Calculated properties

We ran HSE06 hybrid DFT on a substitutional Cl impurity at the O site next to a substitutional Sr impurity at the Zr site (Cl_{O}–Sr_{Zr}) in baddeleyite (ZrO2) (charge -2, spin 1/2, on the O site with 3 Zr at a mean 2.09 Å, about C1 symmetry, nucleus: Sr with 6 O at 2.28 to 2.52 Å and 1 Cl at 2.74 Å, part of the defect, 3.64 Å from the atom with the most spin) (remark: the isotropic part lacks core polarization) and found that its principal ⁸⁷Sr hyperfine value (smallest in size) is 0.16 MHz, its principal ⁸⁷Sr hyperfine value (middle in size) is 0.35 MHz and its principal ⁸⁷Sr hyperfine value (largest in size) is 0.43 MHz.

We ran r2SCAN+rVV10 on the etch step F2(g) → F (on the site's neighbour Si) + F (on the site's own Si), with the surface's Si-Si parted (the first reaction of F2 near the Si-Si back bond of (*Si)(*SiH)SiF2; once the site has reacted with 1 HF) on hydrogen-terminated silicon (110) with one Si-H bond per top-layer atom (1.25 nm² cell) (remark: the saddle may be that of another motion) and found that its F-F distance at the transition state (a bond that the reaction breaks) is 1.40 Å.

We ran HISS on the •Ge≡Ge3 defect near the HfO2/Ge(001) interface (0.7 Å into the Ge from interface 2, the lower (001) face of Ge against HfO2, total charge 0, reaction: Ge-H → bare Ge + H in a nearby bond) (remark: one path at one site in one model; not checked against measurements) and found that its forward barrier is 2.12 eV, its reverse barrier is 0.60 eV and its reaction energy (final less initial state) is 1.52 eV.

When In on Ga's site next to a vacancy of Ga in wurtzite GaN (P63mc) (charge 0, spin 3/2, about Cs symmetry, nucleus: Ga with 4 N at 1.93 to 1.94 Å, 3.91 Å from the atom with the most spin, mean of 2 alike) is calculated with PBEsol on HSE06 geometries, the quadrupole coupling eQVzz/h of ⁶⁹Ga is 5.99 MHz and the net spin on the atom (in its Voronoi cell) is 0.002 electrons.

When the elementary step HCpEt* → CpEt* + H* on the (100) surface of iridium (EtCpH: 1-ethylcyclopentadiene) is calculated with harmonic transition-state theory on RPBE//rev-vdW-DF2, the log10 of the forward rate constant in s⁻¹ (200 °C) is 10.4, the log10 of the forward rate constant in s⁻¹ (300 °C) is 11.0, the log10 of the forward rate constant in s⁻¹ (400 °C) is 11.4, the log10 of the backward rate constant in s⁻¹ (300 °C, per site at unit coverages) is 2.6 and the log10 of the reaction probability per collision from the gas (300 °C) is 0.0.

When a single W adatom on Ta(110) with Zn in a quarter of its top layer is calculated with transition-state theory on RPBE with r2SCAN+rVV10's prefactor (remark: not checked against measurements; the added element's arrangement is assumed), the rate per path of hopping in the easiest direction (25 °C) is 3.7e-10 s⁻¹, the rate per path of hopping in the easiest direction (100 °C) is 9.7e-06 s⁻¹, the rate per path of hopping in the easiest direction (250 °C) is 1.1 s⁻¹ and the rate per path of hopping in the easiest direction (400 °C) is 650 s⁻¹.

When a wurtzite Al0.67Sc0.33N(0001) film sandwiched between two Al(111) electrodes under short-circuit boundary conditions (8 cation planes thick, ordered alloy with zigzag chains of the rarer cation, fcc Al strained to fit the film, abrupt single-domain model, polarized from bottom to top, with one N vacancy in the layer of cation plane 7 from the bottom, one per 55 Å², neutral cell, planes counted from the interface that the polarization points away from) is calculated with r2SCAN+rVV10 (remark: not checked against measurements; an electrode reconstructed), the defect-induced band shift relative to the Fermi level in cation plane 1 is -0.06 eV, the defect-induced band shift relative to the Fermi level in cation plane 2 is -0.14 eV, the defect-induced band shift relative to the Fermi level in cation plane 3 is -0.25 eV, the defect-induced band shift relative to the Fermi level in cation plane 4 is -0.39 eV, the defect-induced band shift relative to the Fermi level in cation plane 5 is -0.49 eV and the defect-induced band shift relative to the Fermi level in cation plane 6 is -0.54 eV.

We ran LAK ΔSCF on r2SCAN geometries on a Ga atom (with a share of the trapped electrons; neighbours O at 1.88, 1.90 and 1.92 Å; nearest metal In at 2.58 Å; 1.55 Å from the defect) at an O vacancy with one H 4.2 Å away (charge -1; as H on metal; the missing O was bonded to 1 In and 3 Zn; the metals nearest to the vacant site are Ga at 1.5 Å, In at 1.8 Å, Zn at 2.5 Å, Zn at 2.6 Å and Zn at 3.3 Å) in amorphous In-Ga-Zn oxide (In:Ga:Zn = 1:1:4) (remark: not checked against measurements; a learned potential made the glass; metals trap two of the electrons, and in HSE06 such forms are almost never as stable as charge +1; without the cell's charged background, about 0.2 eV higher per unit of positive charge) and found that its core-level Ga 2p binding-energy shift (relative to its element's mean in the defect-free film) is -0.32 eV.

We ran LAK on r2SCAN geometries on an H atom (of a hydroxyl; nearest O at 0.974 and 2.15 Å; its O has Ga at 1.94 Å (which has 4 O), Zn at 2.11 Å (4 O), Zn at 2.14 Å (4 O)) at interstitial H (charge +1; as a hydroxyl; nearest metals Ga at 2.4 Å, Zn at 2.5 Å, Zn at 2.6 Å, Ga at 2.8 Å and Ga at 3.1 Å) in amorphous oxide of Ga and Zn in the atomic ratio 2:1 (remark: such values missed their lab check, which had only other elements; a learned potential made the glass) and found that its quadrupole coupling C_Q of ²H is 0.274 MHz and its field-gradient asymmetry η is 0.01.

When an added Cr atom in a-SiN:H (H content 20 at.%) (mean over cells' lowest sites) is calculated with HSE06 on r2SCAN geometries (remark: not checked against measurements; the glass is a bond-switching model; the guest binds to a flaw of the glass in some cells), the transition level above valence band (+3/+2) is 0.09 eV and the transition level above valence band (+2/0) is 2.20 eV.

When Cl diffusion into the Si/Ti-terminated Ti5Si3(0001) surface (2.1 Cl atoms/nm², from its most stable site on the surface to that up to 2.15 Å deep) is calculated with rev-vdW-DF2 (remark: not checked against measurements), the overall barrier (without zero-point energy) is 3.89 eV, the zero-point correction to the barrier is 0.01 eV and the rate prefactor (300 °C) is 1.7e+12 s⁻¹.

When the reaction Rh(acac)(CO)2* → Rh(acac)(CO)* + CO* on Rh(111) precovered with 7.6 CO per nm² (1.57 nm² cell, acac: acetylacetonate) is calculated with harmonic transition-state theory on RPBE//rev-vdW-DF2 (remark: may be too fast, as any rise to the separated fragments isn't counted; the reactant is unbound in this method, so this means little), the log10 of the forward rate constant in s⁻¹ (200 °C) is 8.1, the log10 of the forward rate constant in s⁻¹ (300 °C) is 9.0 and the log10 of the forward rate constant in s⁻¹ (400 °C) is 9.7.